When interstitial O in zinc-blende GaAs [F-43m] (in the lowest form on its migration path) is calculated with hybrid DFT (HSE06) (remark: the same calculation in r2SCAN missed its lab check), the relaxation volume ΔV$_{rel}$ of the 0 charge state is 13.5 Å3.
We ran DFT (PBEsol) on an interstitial Pd atom in hexagonal GaN (in the energetically most favorable arrangement on its migration route) (remark: not checked against measurements) and found that its relaxation volume ΔV$_{rel}$ of the 0 charge state is 20.4 Å3.
We ran DD-r2SCAN on the H–H complex (H$_\text{i}$–H$_\text{i}$) in cubic ZnSe (lowest-energy structure taken separately for each charge) (remark: the pair may not be bound; not checked against measurements) and found that its relaxation volume ΔV$_{rel}$ of the +2 charge state, Fermi energy at the valence band edge is 32.3 Å3, its charge-state +2 relaxation volume, Fermi level pinned to the conduction band edge is 54.7 Å3, its (dE_f/dε_∥)_min over orientations, (001) biaxial strain, tension positive, q = +2, E$_{F}$ = E$_{VBM}$ is -122 meV/%, its largest (most positive) strain derivative of the formation energy among defect orientations, (001) biaxial tension, charge state +2, Fermi level at the valence band maximum is -90 meV/%, its lowest slope of formation energy vs. tensile strain among defect orientations, uniaxial stress along [110], charge +2, Fermi level at the valence band maximum is -80 meV/% and its maximum strain derivative of the defect formation energy over orientations, uniaxial tension along [110], charge state +2, Fermi level at the VBM is -42 meV/%.
We ran DFT (r2SCAN) on a vacancy of N in beta-Si3N4 [P63/m] (in its lowest form at each charge) (remark: not checked against measurements) and found that its relaxation volume ΔV$_{rel}$ of the +1 charge state, Fermi energy at the valence band edge is -2.5 Å3, its charge-state +1 relaxation volume, Fermi level pinned to the conduction band edge is -0.2 Å3, its formation energy shift per percent of tensile biaxial (001) strain, q = +1, at E$_{F}$ = E$_{V}$ is 75 meV/% and its first derivative of the defect formation energy with respect to tensile strain, [100] uniaxial stress, q = +1, Fermi level pinned at the top of the valence band is 22 meV/%.
When interstitial N in 3C-SiC [F-43m] (in its lowest form at each charge) is calculated with DFT (r2SCAN) (remark: not checked against measurements), the relaxation volume ΔV$_{rel}$ of the 0 charge state is 11.6 Å3, the biaxial strain coefficient of the defect formation energy ((001) plane, tensile positive), lowest value over all orientations, charge state 0 is -319 meV/%, the max. slope of formation energy vs. (001) biaxial tensile strain across orientational variants of the defect, charge 0 is -26 meV/%, the lowest slope of formation energy vs. tensile strain among defect orientations, uniaxial stress along [110], charge 0 is -169 meV/% and the highest slope of formation energy vs. tensile strain among defect orientations, uniaxial stress along [110], charge 0 is 2 meV/%.
We ran DFT (r2SCAN) on off-center C on Si's site in LaSi2 [I41/amd] (remark: a host atom left its site as it relaxed) and found that its ΔV$_{rel}$, 216-site supercell is -6.1 Å3, its distance from the point-defect atom to the closest silicon atom is 1.80 Å, its Δr(C), displacement of the defect atom from the site centre is 0.92 Å and its Q$_{Bader}$(C), defect atom is -2.45 e.
We ran hybrid DFT (HSE06) on the vacancy–vacancy complex (V$_\text{O}$–V$_\text{Ge}$) in rutile GeO$_{2}$ [#136] (lowest-energy structure taken separately for each charge) (remark: not checked against measurements) and found that its relaxation volume ΔV$_{rel}$ of the -1 charge state, Fermi energy at the valence band edge is 5.9 Å3 and its charge-state -1 relaxation volume, Fermi level pinned to the conduction band edge is -2.6 Å3.
When a Co substitutional in Si-I (lowest-energy structure taken separately for each charge) is calculated with DD-r2SCAN, the relaxation volume ΔV$_{rel}$ of the -1 charge state, Fermi energy at the valence band edge is -4.1 Å3, the charge-state -1 relaxation volume, Fermi level pinned to the conduction band edge is -1.4 Å3, the (dE_f/dε_∥)_min over orientations, (001) biaxial strain, tension positive, q = -1, E$_{F}$ = E$_{VBM}$ is -54 meV/%, the largest (most positive) strain derivative of the formation energy among defect orientations, (001) biaxial tension, charge state -1, Fermi level at the valence band maximum is 75 meV/%, the lowest slope of formation energy vs. tensile strain among defect orientations, uniaxial stress along [110], charge -1, Fermi level at the valence band maximum is -25 meV/% and the maximum strain derivative of the defect formation energy over orientations, uniaxial tension along [110], charge state -1, Fermi level at the VBM is 35 meV/%.
We ran DFT (r2SCAN) on W-site Al in WSi$_{2}$ [#139] and found that its ΔV$_{rel}$, 225-site supercell is 3.2 Å3, its distance from the point-defect atom to the closest silicon atom is 2.63 Å and its Q$_{Bader}$(Al), defect atom is 2.12 e.
When Ga-site Zn in beta-Ga$_{2}$O$_{3}$ (lowest-energy structure taken separately for each charge) is calculated with HSEsol (remark: not checked against measurements), the relaxation volume ΔV$_{rel}$ of the 0 charge state is 3.2 Å3.
When antisite Al on the Cu sublattice in AlCu [#12] (Cu sublattice 4i, first neighbor Al, first-neighbor distance 2.38 Å, cell choice β = 125°) is calculated with DFT (r2SCAN), the ΔV$_{rel}$, 240-site supercell is 6.7 Å3, the distance from the point-defect atom to the closest copper atom is 2.46 Å and the Δr(Al), displacement of the defect atom from the site centre is 0.10 Å.
When Hf-site Rh in baddeleyite-type HfO$_{2}$ (lowest-energy structure taken separately for each charge) is calculated with DFT (r2SCAN) (remark: not checked against measurements), the relaxation volume ΔV$_{rel}$ of the 0 charge state is -0.7 Å3.
We ran DFT (r2SCAN) on the vacancy–vacancy complex (V$_\text{O}$–V$_\text{O}$) in rock salt MgO (lowest-energy structure taken separately for each charge) (remark: the pair may not be bound; a doubtful electronic state; not checked against measurements) and found that its relaxation volume ΔV$_{rel}$ of the +2 charge state, Fermi energy at the valence band edge is 7.1 Å3, its charge-state +2 relaxation volume, Fermi level pinned to the conduction band edge is 26.7 Å3, its (dE_f/dε_∥)_min over orientations, (001) biaxial strain, tension positive, q = +2, E$_{F}$ = E$_{VBM}$ is -103 meV/%, its largest (most positive) strain derivative of the formation energy among defect orientations, (001) biaxial tension, charge state +2, Fermi level at the valence band maximum is -102 meV/%, its lowest slope of formation energy vs. tensile strain among defect orientations, uniaxial stress along [110], charge +2, Fermi level at the valence band maximum is -54 meV/% and its maximum strain derivative of the defect formation energy over orientations, uniaxial tension along [110], charge state +2, Fermi level at the VBM is -43 meV/%.
We ran DFT (r2SCAN) on the vacancy–Si complex (V$_\text{Al}$–Si$_\text{Al}$) in theta-Al$_{2}$O$_{3}$ (lowest-energy structure taken separately for each charge) (remark: not checked against measurements) and found that its relaxation volume ΔV$_{rel}$ of the -2 charge state, Fermi energy at the valence band edge is -2.7 Å3, its charge-state -2 relaxation volume, Fermi level pinned to the conduction band edge is -17.0 Å3, its formation energy shift per percent of tensile biaxial (001) strain, q = -2, at E$_{F}$ = E$_{V}$ is 154 meV/% and its first derivative of the defect formation energy with respect to tensile strain, [100] uniaxial stress, q = -2, Fermi level pinned at the top of the valence band is -86 meV/%.
When an interstitial Au atom in bixbyite In$_{2}$O$_{3}$ [#206] (in the energetically most favorable arrangement on its migration route) is calculated with DFT (PBEsol) (remark: not checked against measurements), the relaxation volume ΔV$_{rel}$ of the +3 charge state, Fermi energy at the valence band edge is 21.1 Å3 and the charge-state +3 relaxation volume, Fermi level pinned to the conduction band edge is 37.0 Å3.
We ran DD-r2SCAN on Al-site Ni in w-AlN (lowest-energy structure taken separately for each charge) (remark: not checked against measurements) and found that its relaxation volume ΔV$_{rel}$ of the 0 charge state is 1.3 Å3, its rate of change of formation energy with (001) in-plane biaxial tensile strain at charge 0 is -23 meV/% and its strain derivative of the defect formation energy under uniaxial tension along [100], charge state 0 is -8 meV/%.